We ran SOGGA on a (10-10)-oriented surface of Ta2AgAl3 in P6_3/mmc, No. 194 (9.0 Å thick layer) and found that its density of states within about 0.2 eV of the Fermi level is 0.461 states/eV per atom.

When a (11-20)-oriented surface of YPt2Al in R-3m, No. 166 (8.7 Å thick layer) is calculated with r²SCAN, the density of states within about 0.2 eV of the Fermi level is 0.532 states/eV per atom.

When Pt3Cu2 in P-3m1, No. 164 is calculated with LDA, the density of states within about 0.2 eV of the Fermi level is 0.820 states/eV per atom.

When a (001)-oriented surface of ε-Au3In (15.4 Å thick layer) is calculated with OFR2, the density of states within about 0.2 eV of the Fermi level is 0.298 states/eV per atom.

When EuGa in C2/m, No. 12 is calculated with r²SCAN, the density of states within about 0.2 eV of the Fermi level is 1.024 states/eV per atom, the spin polarisation near the Fermi level is 58.33 % and the largest spin moment on one atom is 6.513 μB.

We ran LDA on a (110)-oriented surface of Ag4Cu3 in C2/m, No. 12 (10.9 Å thick layer) and found that its density of states within about 0.2 eV of the Fermi level is 0.291 states/eV per atom.

When a (001)-oriented surface of CoNi4 in I4/m, No. 87 (3.5 Å thick layer) is calculated with r²SCAN, the density of states within about 0.2 eV of the Fermi level is 1.253 states/eV per atom, the spin polarisation near the Fermi level is -72.73 % and the largest spin moment on one atom is 2.145 μB.

We ran r2SCAN+SOC on a (100)-oriented surface of Sc5SeS5 in C2/m, No. 12 (5.5 Å thick layer) and found that its density of states within about 0.2 eV of the Fermi level is 0.379 states/eV per atom.